First-principles data

Within r²SCAN+rVV10 with HSE06 band edges, F-43m ZnSe(110) on Fm-3m RbBr(110) is found to have a valence band offset of ZnSe with respect to RbBr of 1.83 eV and a conduction band offset of ZnSe with respect to RbBr of -1.19 eV.

Within HSE06 with spin–orbit coupling, In0.5Ga0.5As/In0.25Ga0.75As0.6875Sb0.3125 on InP(001) is found to have a conduction band offset of In0.25Ga0.75As0.6875Sb0.3125 with respect to In0.5Ga0.5As of 0.204 eV, a valence band offset of In0.5Ga0.5As with respect to In0.25Ga0.75As0.6875Sb0.3125 of -0.306 eV, a calculated bandgap of In0.5Ga0.5As of 0.652 eV and a calculated bandgap of In0.25Ga0.75As0.6875Sb0.3125 of 0.550 eV.

Within r²SCAN+rVV10, Fm-3m SrF2(111) on Fm-3m PbS(100), fit 2 is found to have an ideal work of separation of 0.330 J/m², a smallest cross-interface atomic separation of 2.76 Å and an interfacial dipole energy of -0.167 eV.

V (110) on orthorhombic perovskite-structured YAlO3 (010) was studied in r²SCAN+rVV10 with HSE06 band edges, where its electron Schottky barrier equals 2.67 eV.

Within r²SCAN+rVV10, 1L-SiH/1L-BiTeBr is found to have an interface binding energy of 6.95 meV Å⁻², a d_interlayer of 2.71 Å and an interface dipole potential step of 0.00463 eV.

Within r²SCAN+rVV10, MgO (100) on an Al4CO4 (010) substrate is found to have an ideal work of separation of 0.718 J/m², a smallest cross-interface atomic separation of 1.89 Å and an interfacial dipole energy of -1.44 eV.

Within r2SCAN meta-GGA, the zirconium tungsten aluminum carbide ZrW2AlC2 in P6_3/mmc is found to have a formation enthalpy of -0.36 eV/atom.

R-3m LiRhO2(0001) on Pna21 ZnGeN2(120) was studied in r²SCAN+rVV10, where its ideal work of separation equals 1.50 J/m², its smallest cross-interface atomic separation equals 1.82 Å and its interfacial dipole energy equals -3.29 eV.

Au (111) on a ZnO (11-20) substrate was studied in r²SCAN+rVV10 (remark: this method failed a lab check: work of separation), where its ideal work of separation equals 1.12 J/m².

a GaAs (110)/Li2S (110) stack was studied in r²SCAN+rVV10 with HSE06 band edges, where its valence band offset of GaAs with respect to Li2S equals 2.30 eV and its conduction band offset of GaAs with respect to Li2S equals -0.717 eV.

Pt2B (0001) on a WSe2 (0001) substrate was studied in r²SCAN+rVV10 (remark: this method failed a lab check: work of separation), where its ideal work of separation equals 0.750 J/m².

Within HSE06 with spin–orbit coupling, Ga0.625In0.375N/In0.0625Al0.8125Ga0.125N, (0001) orientation, at the in-plane lattice constant of Mg0.125Zn0.875O (remark: this method failed a lab check: barrier for holes) is found to have a valence band offset of Ga0.625In0.375N with respect to In0.0625Al0.8125Ga0.125N of 0.655 eV.

Within r²SCAN+rVV10 with HSE06 band edges, a CaO (100)/MgCN2 (01-12) stack is found to have a valence band offset of CaO with respect to MgCN2 of 0.173 eV and a conduction band offset of CaO with respect to MgCN2 of 0.459 eV.

Within DFT (PBEsol), intermetallic Zr2Ta2NbAl15 in P4/mmm is found to have a K0 of 123 GPa.

the IrO2/Si (100) contact was studied in r²SCAN with HSE06 band edges (remark: this method failed a lab check: a barrier's change between two nitrides or other such compounds on Si or Ge), where its electron Schottky barrier equals 0.584 eV and its hole Schottky barrier equals 0.535 eV.

Ga0.1875In0.8125As/Al0.5625In0.4375As, (001) orientation, at the in-plane lattice constant of InP was studied in HSE06 with spin–orbit coupling, where its conduction band offset of Al0.5625In0.4375As with respect to Ga0.1875In0.8125As equals 0.724 eV, its valence band offset of Ga0.1875In0.8125As with respect to Al0.5625In0.4375As equals 0.382 eV, its calculated bandgap of Ga0.1875In0.8125As equals 0.421 eV and its calculated bandgap of Al0.5625In0.4375As equals 1.53 eV.

amorphous Ga2O3 on top of GaN was studied in dielectric-dependent PBE0 (remark: a learned potential made the glass), where its calculated band-gap energy of the gate insulator equals 4.69 eV.

NaCl (110) with a Ti3Al (0001) overlayer was studied in r²SCAN+rVV10 with HSE06 band edges (remark: this method failed a lab check: a barrier's change between two metals on one substrate), where its electron Schottky barrier equals 0.885 eV and its hole Schottky barrier equals 5.80 eV.

KY3ThCoNi2C9 in Pmn21 was studied in r2SCAN meta-GGA, where its mean atomic volume equals 14.5 Å³ per atom.

Within r²SCAN+rVV10, HfSe2 (0001) on a HfS2 (0001) substrate is found to have an ideal work of separation of 0.330 J/m², a smallest cross-interface atomic separation of 3.67 Å and an interfacial dipole energy of 0.0267 eV.

Within r²SCAN+rVV10, Ir (001) on HfO2 (101) (tetragonal zirconia type) (remark: this method failed a lab check: a work of adhesion's change between two substrates) is found to have an ideal work of separation of 1.79 J/m², an effective work of adhesion min(W_sep, 2γ_metal) of 1.79 J/m² and a contact angle θ of 120 deg.

Within HSE06 with spin–orbit coupling, InAs/In0.3125Al0.625Ga0.0625As0.375Sb0.625, (001) orientation, at the in-plane lattice constant of InP is found to have a conduction band offset of In0.3125Al0.625Ga0.0625As0.375Sb0.625 with respect to InAs of 1.20 eV, a valence band offset of InAs with respect to In0.3125Al0.625Ga0.0625As0.375Sb0.625 of -0.240 eV, a calculated bandgap of InAs of 0.319 eV and a calculated bandgap of In0.3125Al0.625Ga0.0625As0.375Sb0.625 of 1.28 eV.

Within r2SCAN meta-GGA, the zinc manganese oxide ZnMnO2 in Pmc2_1 is found to have a mean atomic volume of 12.4 Å³ per atom.

Rh3Al on amorphous HfO2 was studied in r²SCAN with HSE06 band edges (remark: a learned potential made the glass; doubtful), where its hole Schottky barrier equals 3.35 eV.

Within r²SCAN+rVV10, Sc6Al2O in Fm-3m (partner: Mg(0001)) is found to have a r2SCAN+rVV10 work of adhesion Wad with Mg(0001) of 2.03 J/m² and a Wad/W_coh with Mg(0001) (r²SCAN+rVV10) of 1.44.

Within r²SCAN+rVV10, Ag (100) on a CuBS2 (110) substrate is found to have a smallest cross-interface atomic separation of 2.56 Å and an interfacial dipole energy of -0.0570 eV.

C2/c SrAl4O7(001) on Fd-3m C(100) was studied in r²SCAN+rVV10, where its smallest cross-interface atomic separation equals 1.25 Å.

Within r²SCAN+rVV10, R-3m CuRhO2(10-11) on R3m MoS2(0001) is found to have an ideal work of separation of 0.619 J/m², a smallest cross-interface atomic separation of 2.35 Å and an interfacial dipole energy of 0.599 eV.

Within r²SCAN+rVV10, ZnO (11-20) on an InGaN2 (100) [wurtzite (11-20)] substrate, fit 3 is found to have an ideal work of separation of 3.02 J/m², a smallest cross-interface atomic separation of 1.98 Å and an interfacial dipole energy of 0.675 eV.

Within r²SCAN+rVV10 with HSE06 band edges, an InNbO4 (010)/trigonal SiO2 (10-10) stack is found to have a valence band offset of InNbO4 with respect to SiO2 of -0.460 eV and a conduction band offset of InNbO4 with respect to SiO2 of -3.46 eV.

Ar (110) on a BaZnF4 (010) substrate was studied in r²SCAN+rVV10, where its ideal work of separation equals 0.126 J/m², its smallest cross-interface atomic separation equals 3.25 Å and its interfacial dipole energy equals -0.0929 eV.

ZnGeP2 (110) on an InTaO4 (110) substrate was studied in r²SCAN+rVV10, where its ideal work of separation equals 1.45 J/m², its smallest cross-interface atomic separation equals 1.86 Å and its interfacial dipole energy equals 0.253 eV.